Calculated properties

[r²SCAN] Ga4BiSb3 [I-42m], (101) surface: surface formation energy = 0.63 J/m2
[r2SCAN+rVV10] (013)-oriented ordered Cs0.75K0.25Se surface [Immm, no. 71]: surface formation energy = 0.31 J/m2
[GGA-PBEsol] Po2Te3 [P3121], (10-10) surface: surface formation energy = 0.21 J/m2
[r²SCAN] (001)-oriented Al2 Ga3 La2 Nd1 O12 surface [I41/acd, no. 142] (remark: may be polar): surface formation energy = 1.88 J/m2
[r2SCAN+rVV10] (40-1)-oriented Pd1 S3 Si1 surface [C2/m, no. 12]: surface formation energy = 0.17 J/m2
[r²SCAN] VMo3N [P4/nmm], (001) surface: surface formation energy = 1.81 J/m2
[r²SCAN] (10-11)-oriented Os1 Ru3 Si4 surface [R3, no. 146]: surface formation energy = 2.29 J/m2
[r²SCAN] Bi2MgO6 [P42/mnm], (201) surface: surface formation energy = 1.03 J/m2
[r2SCAN+rVV10] (10-10)-oriented F3 N1 surface [R3m, no. 160]: surface formation energy = 0.08 J/m2
[r2SCAN+U] (100)-oriented Ca1 Fe1 La1 O4 surface [Cmc21, no. 36] (remark: may be polar): surface formation energy = 1.90 J/m2
[r²SCAN] (110)-oriented C2 Hf1 Ta1 surface [P4/mmm, no. 123]: surface formation energy = 1.65 J/m2
[r2SCAN+rVV10] (010)-oriented Ac1 Mg1 Sb2 surface [Pbcm, no. 57]: surface formation energy = 0.69 J/m2